Computed values

crystal, symmetry, system, theory, remark, result, expt.
NaZn2GaO4, No. 121, -, DFT (PBEsol), -, elastic Debye temperature θ_D 388.2 K, -
Hf2Zr2TaNb3Sn4, No. 5, -, PET-OMat-S (machine-learned potential), doubtful: the cell and its end members may not have kept one structure, ΔH_mix relative to HfZrNb2Sn2 (I4mm) and HfZrTa2Sn2 (I4mm) -0.319 meV/atom, -
BaMgAu2, -, "(11-20) surface slab, ~14 Å thick, indexed on the ordered crystal's axes, outermost Au replaced by Ag", DFT (PBEsol), -, average nearest-neighbor distance ⟨d_NN⟩ 2.892 Å; out-of-plane distance between the outermost atoms 11.64 Å; substituent–host nearest-neighbor distance in the film 2.764 Å, -
Co2PtAl3, -, "(110) surface slab, approximately 8 Å thick, indexed in the unit cell of the ordered structure", DFT (PBEsol), -, lattice parameter a 3.956 Å; unit cell dimension b 9.414 Å; average nearest-neighbor distance ⟨d_NN⟩ 2.465 Å; out-of-plane distance between the outermost atoms 6.220 Å, -
Te, No. 221, -, r2SCAN+SOC, -, N(E) within ~0.2 eV of E_F 0.549 states/eV per atom; average Fermi velocity 14.76 10⁵ m/s, -
K8BC7, P2, far pair, r2SCAN+rVV10, doubtful: it includes the strain energy of another functional's geometry, pairwise interaction energy ΔE_int (positive = repulsive) 0.010 eV, -
Mn4Co3Ni, No. 139, "(100) surface, 6.0 Å thick film", HSE12, -, net magnetization 2.76 μB/atom, -
CuSiO3, No. 51, "platinum-on-copper substitution, substitution level 1/6", r2SCAN+rVV10, not the ground state, total spin magnetic moment of the cell 5 Bohr magnetons; maximum site-projected spin moment 0.729 Bohr magnetons, -
Al4Zr2C5, No. 166, "arsenic-on-aluminum substitution (site 2 of 2), substitution level 1/12", r2SCAN meta-GGA, -, N(E) within ~0.4 eV of E_F 0.089 states/eV per atom, -
HfPd3Al2, No. 164, "gold-on-palladium substitution (next to 7 Al, 1 Hf and 6 Pd), substitution level 1/18", r2SCAN+SOC, doubtful: it includes the strain energy of another functional's geometry, energy of substitution 0.88 eV, -
hcp Ni, No. 194, -, DFT (PBEsol), -, net magnetization 0.58 μB/atom, "Ni (fcc, Fm-3m): saturation moment per atom = 0.61 μB (298 K)"
RbAgF2, No. 166, "(10-10) surface, 4.7 Å thick film", DFT (PBEsol), -, E_surf 0.27 J/m², -
Zr7C3N4, No. 8, "neutral carbon vacancy (site 1 of 3), 42-atom simulation cell, with respect to the elemental phases", PET-OMat-S (machine-learned potential), -, energy of formation 1.43 eV, -
Pt2ZnGa2, -, "(100) surface slab, ~14 Å thick, indexed on the ordered crystal's axes, outermost Ga replaced by Al", DFT (PBEsol), -, N(E) within ~0.2 eV of E_F 0.309 states/eV per atom, -
SmAgPb, No. 186, -, HSE06 hybrid DFT, -, net magnetization 1.76 μB/atom, -
Pt4S3Se5, No. 8, "2D form, 1 layer thick", HISS, doubtful, ionization potential 6.37 eV, -
Zr3Ga7, No. 12, "(110) surface, 7.7 Å thick film", r2SCAN meta-GGA, -, E_surf 1.40 J/m², -
Mg3HfTi2N6, No. 12, -, DFT (PBEsol), -, directional harmonic mean hole mass ⟨1/m_h*⟩⁻¹ 0.414 m_e; shear modulus (VRH average) 155.0 GPa; VRH-averaged elastic modulus E 372.3 GPa; Poisson's ratio ν_H in the Hill approximation 0.201; polycrystalline P-wave velocity 8.393 km/s; polycrystalline transverse sound velocity 5.134 km/s, -
CaRu2S5O, No. 8, -, SevenNet-0 (machine-learned potential), -, bulk elastic modulus 78 GPa, -
Mg8YAg4, C2/m, "Zn substituting for Mg (12-fold site), 1 in 16", SevenNet-0 (machine-learned potential), -, energy of substitution -0.02 eV, -
In5NP2Sb2, No. 160, "(11-20) surface, 4.2 Å thick film", HSE06 hybrid DFT, -, theoretical VBM–CBM gap 2.14 eV, -
Ti4ZnInN2, No. 187, "carbon-on-nitrogen substitution, substitution level 1/8", HSE03, -, N(E) within ~0.4 eV of E_F 0.354 states/eV per atom, -
Sc3Si5, No. 157, "neutral scandium interstitial, Sc-rich limit, 24-atom supercell", MACE-MPA-0 (machine-learned potential), -, energy of formation 1.17 eV, -
Zr2TaSe6, -, "neutral Ta-on-Zr antisite in a sheet, 36-atom cell", DFT-LDA, -, N(E) within ~0.4 eV of E_F 0.411 states/eV per atom, -